Simulation summary

At the rev-vdW-DF2 level, one substitutional Al at a first-layer N site on TiN(100) (Al moves off-site on relaxation) (remark: this method missed its lab check on pure metals) shows a substitutional formation energy of Al on the N site relative to bulk Al and NH$_3$(g) − 3/2 H$_2$ of 2.86 eV.
According to r2SCAN+rVV10 on rescaled rev-vdW-DF2 geometries, Nb in place of one Ni atom 2.1 Å below the Al/Ni-terminated NiAl(110) surface (remark: the same calculation in rev-vdW-DF2 missed its lab check on pure metals) has an E$_f$(Nb_Ni) vs. solid Nb and FM bulk Ni of 2.40 eV and an energy change on moving the impurity to this site from an equivalent site 4.2 Å below the surface of -0.08 eV.
According to RPBE on r2SCAN geometries, La on Ru's site in amorphous Ru50Ti50 (mean over sites) (remark: not checked against measurements; a learned potential made the glass) has a formation energy of the substitutional atom, bulk La and Ru references of 2.19 eV.
According to RPBE on r2SCAN geometries, P on W's site in amorphous Ru46W28N26 (mean over sites) (remark: not checked against measurements; a learned potential made the glass; only 2 sites gave a value) has a formation energy of the substitutional atom, bulk P and W references of 1.12 eV.
At the BEEF-vdW on rescaled rev-vdW-DF2 geometries level, palladium substituted for one titanium atom lying 1.3 Å beneath the aluminum-terminated (110) surface of gamma TiAl (4-atom cell indexing) (remark: the same calculation in rev-vdW-DF2 missed its lab check on pure metals) shows a reaction energy ΔE for host + Pd(s) → Pd-substituted host + Ti(s) of -0.54 eV and an energy change on moving the impurity to this site from an equivalent site 4.2 Å below the surface of -0.21 eV.
At the BEEF-vdW on rescaled rev-vdW-DF2 geometries level, Sb in place of one N atom in the top plane of the N-terminated ε-TaN(10-11) surface (Sb relaxes off the site) (remark: the same calculation in rev-vdW-DF2 missed its lab check on pure metals; metastable, as the impurity lies lower away from the site) shows a substitution energy of Sb for N, Sb from gaseous SbH$_3$ minus 3/2 H$_2$, N returned to gaseous NH$_3$ minus 3/2 H$_2$ of -0.73 eV and an energy change on moving the impurity to this site from an equivalent site 4.8 Å below the surface of -8.98 eV.
According to DFT-r2SCAN, Sn on Ta's site in amorphous Ta40W35Si25 (mean over sites) (remark: not checked against measurements; a learned potential made the glass; only 2 sites gave a value) has a formation energy of the substitutional atom, bulk Sn and Ta references of 2.01 eV.
According to RPBE on r2SCAN geometries, La_W substitutional defect in amorphous Ta$_{40}$W$_{35}$Si$_{25}$ (site average) (remark: not checked against measurements; a learned potential made the glass; only 2 sites gave a value) has a formation energy of the substitutional atom, bulk La and W references of 2.66 eV.